Calculated properties

| Compound | Symmetry | Method | r2SCAN-calculated Rashba SOC parameter α of the VB edge [eV Å] | Valley splitting at the valence band maximum (r2SCAN) [meV] |
|---|---|---|---|---|
| Ag3TeBr | R3 | r2SCAN with spin-orbit coupling | 0.35 | 0.000 |